DFT results

Formula  Symmetry  System  Functional  Theoretical Eg [eV]
Ca4Bi2O  I4/mmm  +4.5% biaxial strain in the (100) plane  SOGGA11-X  2.5
InLiO  Pmmm  under an applied pressure of 2.5 GPa  r2SCAN  0.0
SrCo3V4O12  Im-3  -  r2SCAN  0.0
Cu2FeAlO4  P-31m  -  GAM  0.2
AgHg2GaSe3S  Cm  -  HSE06  0.7
Na2BrI  Imma  -  r2SCAN  4.2
Sc2Te3  Fddd  under an applied pressure of 1 GPa  HSE06  0.6
1T-SiTe2  -  +1.2% uniaxial deformation along [1-100]  HSE06+D3(BJ)  0.0
Tl2GaAl2N5  I-4m2  cell parameters taken from In2GaAl2N5  HSE06  0.9
MgCdCoAs2O8  P1  ε_biax = +1.6% in the (001) plane, all other strains zero  HSE06  3.3
Al3B4P5As2  Imm2  -0.75% biaxial strain in the (010) plane  HSE06  0.4
C3H9Br2IS  C2/c  -  HSE06  3.6